Simulation summary

CrAl2, (001)-oriented film, ~12 Å thick, outermost Al replaced by In | PBEsol | mean nearest-neighbour (NN) spacing 2.633 Å | geometric thickness (center to center of the outermost atoms) 10.60 Å | nearest-neighbour separation between a substitutional atom and the host film 2.788 Å
Ba2AuO2Cl [R-3m] | PBEsol | V/N 25.2 Å³ per atom
Nb2Mn3Al [P63/mmc], Hf replacing Nb (Hf_Nb), 1 out of 12 | r2SCAN (remark: doubtful) | density of states within about 0.4 eV of the Fermi energy 0.868 states/eV per atom | spin polarisation in the vicinity of the Fermi level 2.11 % | total magnetization of the cell 23.91 Bohr magnetons | maximum site-projected spin moment 3.224 Bohr magnetons
Sr5Sn3 [Fmmm], Si replacing Sn (Si_Sn) (8-fold site), 1 out of 12 | r2SCAN | ΔE_sub 1.29 eV